Computed values

DFT-PBEsol gives B2 TiAl (remark: without LO-TO splitting) a highest-frequency Γ mode without LO–TO splitting of 324 cm^-1.

DFT-HSE06 gives rock-salt BAs (remark: doubtful: it includes the strain energy of another functional's geometry) an energy relative to zinc blende of 1073 meV atom⁻¹.

DFT-HSE06 predicts that trigonal intermetallic SrMgAg$_{2}$Ga$_{2}$ (P$\bar{3}$m1) (remark: without LO-TO splitting) has a highest-frequency Γ mode without LO–TO splitting of 211 cm^-1.

HISS gives BaCa2I6 (R-3m) a calculated minimum direct band gap of 4.880 eV.